Ge8Se7S (space group P-1), (001) surface, ending in 4 Ge over 4 Se, from the bulk band edges | DFT-HSE06 | IP: 5.00 eV
tetragonal Ag1 Cd1 Cu1 Si1 Te4 (space group I-4), (101) surface, half a layer of Cd termination above Te, from the bulk band edges | r2SCAN+rVV10 | IP: 5.01 eV
triclinic Ba3 O11 Te4 (space group P-1), (001) surface, O (out of BaO3) termination above Te, BaO2 (out of BaO3) and O, from the bulk band edges | DFT-r2SCAN | IP: 5.21 eV
orthorhombic ruthenium sesquisilicide (space group Pbcn), (110) surface, Si termination above Si and Si, from the bulk band edges | DFT-HSE06 | IP: 5.03 eV
AgVOF4 (space group P21/c), (001) surface, ending in F over F, from the bulk band edges | DFT-r2SCAN | IP: 8.24 eV
tetragonal Mo1 O6 Sc1 Zr1 (space group P42nm), (110) surface, O termination above 2 O, from the bulk band edges | DFT-HSE06 | IP: 6.46 eV
monoclinic B1 Cu1 S1 Se1 (space group Cc), (20-1) surface, CuS termination above B, from the bulk band edges | DFT-r2SCAN | IP: 5.03 eV
triclinic O13 P3 W2 (space group P-1), (01-1) surface, O termination above O (out of 3 O), WOP, O, 2 O (out of 3 O) and O, from the bulk band edges | r2SCAN+U | IP: 8.19 eV
orthorhombic distrontium silicide (space group Pnma), (101) surface, SrSi termination above Sr, from the bulk band edges | DFT-HSE06 | IP: 3.02 eV
triclinic C14H8N2O6U (space group P-1), (01-2) surface, O termination above H, from the bulk band edges | DFT-HSE06 | IP: 6.81 eV
monoclinic calcium acid pyrophosphate (space group C2/c), (010) surface, 2 H termination above 2 O and 2 O, from the bulk band edges | DFT-r2SCAN | IP: 8.44 eV
hexagonal barium gallate (space group P6322), (0001) surface, BaO termination above Ga, from the bulk band edges | DFT-r2SCAN | IP: 5.58 eV